La₃Mn₄Sn₄ (001) (space group Immm), outermost layer half a layer of LaSn₂, subsurface La / r2SCAN / shift of the outer La atoms toward the vacuum, relative to the slab midplane: 0.01 Å / shift of the outer Sn atoms toward the vacuum, relative to the slab midplane: -0.14 Å